Task: estimate the PET-MAD-S 1.6 (machine-learned potential) result for In2Ga3AlSb6 (P-4m2).
Answer: B_0 46 GPa

Task: estimate the DFT (PBEsol) result for TiBiSe2 (P-6m2).
Answer: B_0 66 GPa